With r²SCAN+rVV10, we obtain for yttrium oxide carbodiimide (P-3m1) a total magnetic moment per atom of 0.0 μB/atom.

With DFT-PBEsol, we obtain for ZnNaP (P6_3/mmc) a total magnetic moment per atom of 0.0 μB/atom.

With DFT-r2SCAN, we obtain for TbNa3Cl6 (R3) (remark: 4f moments left out) a total magnetic moment per atom of 0.0 μB/atom.

With DFT-r2SCAN, we obtain for Zn2BiLi3O6 (C2/m) a total magnetic moment per atom of 0.0 μB/atom.

Calculations on ZnNa2H4 (I4/mmm) with r²SCAN+rVV10 yield a total magnetic moment per atom of 0.0 μB/atom.

Calculations on TiCu4Te4 (P-43m) with r²SCAN+rVV10 yield a total magnetic moment per atom of 0.0 μB/atom.

Calculations on Na5KTe2F2 (P4/mmm) with DFT-r2SCAN yield a total magnetic moment per atom of 0.0 μB/atom.

With DFT-r2SCAN, we obtain for Mo3SiP2 (P-62m) a total magnetic moment per atom of 0.0 μB/atom.

With DFT-PBEsol, we obtain for tugarinovite (molybdenum(IV) oxide) a total magnetic moment per atom of 0.0 μB/atom.

With DFT-r2SCAN, we obtain for PdLi2F (R-3m) a total magnetic moment per atom of 0.0 μB/atom.

With r²SCAN+rVV10, we obtain for Al3ZnPt2 (Pn-3m) a total magnetic moment per atom of 0.0 μB/atom.

With DFT-r2SCAN, we obtain for potassium aurate(III) (Cmcm) a total magnetic moment per atom of 0.0 μB/atom.

Calculations on SnGd2S2Br4 (P-3m1) with r²SCAN+rVV10 yield a total magnetic moment per atom of 0.0 μB/atom.

Calculations on Pb3BO3F3 (P1) with DFT-r2SCAN yield a total magnetic moment per atom of 0.0 μB/atom.

With DFT-r2SCAN, we obtain for LuNiGeSi2 (Cmmm) a total magnetic moment per atom of 0.0 μB/atom.

Calculations on zirconium chloride (P2_1/c) with r²SCAN+D4 yield a total magnetic moment per atom of 0.0 μB/atom.

With DFT-r2SCAN, we obtain for Li5CuN2 (P6/mmm) a total magnetic moment per atom of 0.0 μB/atom.

Calculations on Be2PtRu (Fm-3m) with DFT-PBEsol yield a total magnetic moment per atom of 0.0 μB/atom.

Calculations on Ta3Te2 (I4/mmm) with DFT (LDA) yield a total magnetic moment per atom of 0.0 μB/atom.

With DFT-r2SCAN, we obtain for Mn2CrP12 (C2/c) a total magnetic moment per atom of 0.0 μB/atom.

Calculations on BaOsN2 (P4/mmm) with DFT-r2SCAN yield a total magnetic moment per atom of 0.0 μB/atom.

Calculations on AlVO4 (P42/mmc) with DFT-r2SCAN yield a total magnetic moment per atom of 0.0 μB/atom.

Calculations on NiYSi (P-6m2) with DFT-r2SCAN yield a total magnetic moment per atom of 0.0 μB/atom.

With r²SCAN+rVV10, we obtain for ZnC8N6 (Pmna) a total magnetic moment per atom of 0.0 μB/atom.